H-atom loss on electron ionization of gaseous CH₂ClCH₂Cl (products: CH₂ClCHCl⁺ + H + 2 e⁻), parent molecule: 1,2-dichloroethane by r2SCAN-D4//ωB97X-D3(BJ) → thermodynamic threshold (T = 0 K) 12.08 eV
gas-phase dissociative electron attachment e⁻ + tBuF → CH3CFCH3⁻ + CH3, parent molecule: tert-butyl fluoride by CCSD(T)//ωB97X-D3(BJ) (remark: not checked against measurements) → thermodynamic threshold (T = 0 K) 3.66 eV